PBE0-D3(BJ) predicts that gaseous Ru(PF3)3 (remark: a ground state's spin is unsure) has a minimum Ru-P distance from the central atom to a ligand of 2.097 Å, a largest Ru-P separation between central Ru and a ligand P of 2.191 Å, a partial charge on the central Ru from IAO population analysis of -0.34 e and a Bader partial charge on the Ru centre of -0.03 e.